First-principles data

Within PET-OMat-S+D3(BJ) (machine-learned potential), InGa2Sb3 [P3m1] is found to have a C44 of 20.48 GPa, a VRH Poisson's ratio of 0.284, a H_V (empirical estimate) of 3.492 GPa, a longitudinal sound speed in the polycrystalline material of 3.712 km s⁻¹, a transverse acoustic velocity v_T in polycrystalline form of 2.040 km s⁻¹ and a Θ_D (elastic) of 215.8 K.